Within WC, CdSe (P3121) is found to have a density of states within about 0.2 eV of the Fermi level of 0.013 states/eV per atom. Co2IrNi3Ga2 (#115) (+0.75% biaxial strain parallel to (001)) was studied in r²SCAN+rVV10, where its density of states within about 0.2 eV of the Fermi level equals 0.587 states/eV per atom, its spin polarisation near the Fermi level equals -49.17 % and its largest spin moment on one atom equals 1.792 μB. Within DFT-PBEsol, Y2InGa2As5 (#107) is found to have a density of states within about 0.2 eV of the Fermi level of 0.329 states/eV per atom. Nb3Au2 (#139) (+1.5% uniaxial strain parallel to [001]) was studied in DFT (r2SCAN), where its density of states within about 0.2 eV of the Fermi level equals 0.668 states/eV per atom, its energy relative to the unstrained cell equals 2.194 meV/atom and its uniaxial stress, positive in tension equals 2.700 GPa. MgVCo4Ga2 (P4/mmm) (on the lattice of MgVRh4Ga2) was studied in DFT (LDA), where its density of states within about 0.2 eV of the Fermi level equals 0.927 states/eV per atom, its spin polarisation near the Fermi level equals 43.16 % and its largest spin moment on one atom equals 0.320 μB. Within DFT (r2SCAN), Au3BiO6 (#65) (fixed Cu3BiO6 cell) is found to have a density of states within about 0.2 eV of the Fermi level of 0.405 states/eV per atom. NiCo2Ge2 (P4/mbm) (at 5 GPa) was studied in LAK, where its density of states within about 0.2 eV of the Fermi level equals 0.654 states/eV per atom. Within DFT-PBEsol, TaMoCo5Ni (#123) is found to have a density of states within about 0.2 eV of the Fermi level of 0.817 states/eV per atom, a spin polarisation near the Fermi level of -3.73 % and a largest spin moment on one atom of 0.240 μB. Ba2CoLiN (#123) was studied in r²SCAN+rVV10, where its density of states within about 0.2 eV of the Fermi level equals 0.515 states/eV per atom. Within DFT (r2SCAN), Ni4Rh (#87) is found to have a density of states within about 0.2 eV of the Fermi level of 1.084 states/eV per atom, a spin polarisation near the Fermi level of -74.41 % and a largest spin moment on one atom of 0.819 μB. Y4PdAu2Zn (R-3m) (+2% uniaxial strain along [11-20], other dimensions held) was studied in hybrid DFT (HSE06), where its density of states within about 0.2 eV of the Fermi level equals 0.449 states/eV per atom. Pd3CuO (#221) was studied in DFT-PBEsol, where its density of states within about 0.2 eV of the Fermi level equals 0.553 states/eV per atom. Within r²SCAN+rVV10, cubic CaVO3 (Pm-3m) (on the lattice of SrVO3) is found to have a density of states within about 0.2 eV of the Fermi level of 0.296 states/eV per atom, a spin polarisation near the Fermi level of 92.79 % and a largest spin moment on one atom of 0.876 μB. Within DFT (r2SCAN), Sr2Au4AgSn3 (#115) (+2% biaxial strain parallel to (001)) is found to have a density of states within about 0.2 eV of the Fermi level of 0.334 states/eV per atom, an energy relative to the unstrained cell of 4.171 meV/atom and a mean in-plane stress, positive in tension of 1.302 GPa. Sr4Se3 (#166) was studied in LDA (VWN), where its density of states within about 0.2 eV of the Fermi level equals 0.302 states/eV per atom. GeBi2Se2Te2 (#166) (at 2 gigapascals) was studied in DFT-PBEsol, where its density of states within about 0.2 eV of the Fermi level equals 0.425 states/eV per atom.